{"formula": "As3Se2S", "sg": "P-3m1", "case": "at 10 GPa", "xc": "PBE+D3(BJ)", "calculated band gap [eV]": 0.00}
{"formula": "Zr3Bi", "sg": "P6_3/mmc", "xc": "PET-OMAD-S (machine-learned potential)", "volume [Å³/atom]": 22.2}
{"formula": "Al4AsP3", "sg": "P-43m", "xc": "PBE", "remark": "without LO-TO splitting", "highest zone-center phonon frequency [cm-1]": 418}
{"formula": "Mg2AuAg", "sg": "Fm-3m", "xc": "PBEsol", "density of states within about 0.2 eV of the Fermi level [states/eV per atom]": 0.266, "mean Fermi velocity [10⁵ m/s]": 12.77}